| Compound | Method | Remark | Reaction barrier measured from the adsorbed reactant [eV] |
|---|---|---|---|
| SiH2OH* → SiH2* + OH* on Ru(10-15) | r2SCAN+rVV10//rev-vdW-DF2 | the same calculation in rev-vdW-DF2 missed its lab check; a bond is so stretched that an adsorbate may be little more than its pieces; the barrier may be far too high, as the path may not begin at the reactant's lowest pose | 1.15 |